DFT results

According to isotropic Eliashberg theory in PBEsol, RhBe4Ge (F-43m, No. 216) has a Tc (isotropic Migdal–Eliashberg) of 0.1 K. According to isotropic Eliashberg theory in PBEsol, Lu2RuZn (Fm-3m, No. 225) has a Tc (isotropic Migdal–Eliashberg) of 0.0 K. According to isotropic Eliashberg theory in r²SCAN, LaNb3Pb (P4/nmm, No. 129) has a Tc (isotropic Migdal–Eliashberg) of 4.9 K. According to isotropic Eliashberg theory in PBEsol, SrAcTl2 (Fm-3m, No. 225) has a Tc (isotropic Migdal–Eliashberg) of 2.2 K. At the isotropic Eliashberg theory in PBEsol level, LiCaAl2 (R-3m, No. 166) shows a Tc (isotropic Migdal–Eliashberg) of 0.3 K. According to isotropic Eliashberg theory in PBEsol, Li2ZnAl (F-43m) has a Tc (isotropic Migdal–Eliashberg) of 0.0 K. At the isotropic Eliashberg theory in PBEsol level, LuRu2Si2 (I4/mmm, No. 139) shows a Tc (isotropic Migdal–Eliashberg) of 0.0 K. At the isotropic Eliashberg theory in PBEsol level, HfSn2 (P6_222, No. 180) shows a Tc (isotropic Migdal–Eliashberg) of 0.0 K. At the isotropic Eliashberg theory in PBEsol level, MgGa2 (P6_3/mmc, No. 194) shows a Tc (isotropic Migdal–Eliashberg) of 0.9 K. At the isotropic Eliashberg theory in PBEsol level, ThSc3PbBi3 (R3m, No. 160) shows a Tc (isotropic Migdal–Eliashberg) of 0.0 K. At the isotropic Eliashberg theory in r²SCAN level, NaAuSn (Pnma, No. 62) shows a Tc (isotropic Migdal–Eliashberg) of 0.0 K. At the isotropic Eliashberg theory in r²SCAN level, tin triphosphide (R-3m, No. 166) shows a Tc (isotropic Migdal–Eliashberg) of 0.1 K. At the isotropic Eliashberg theory in PBEsol level, Sc2ZrC2 (R-3m, No. 166) shows a Tc (isotropic Migdal–Eliashberg) of 0.0 K. At the isotropic Eliashberg theory in r²SCAN level, ErNb4C5 (I4/m, No. 87) shows a Tc (isotropic Migdal–Eliashberg) of 12.4 K. According to isotropic Eliashberg theory in PBEsol, Li4Sr3Ge2Sb2 (Immm, No. 71) has a Tc (isotropic Migdal–Eliashberg) of 0.0 K. At the isotropic Eliashberg theory in PBEsol level, HfBi2 (I4/mcm, No. 140) shows a Tc (isotropic Migdal–Eliashberg) of 0.0 K.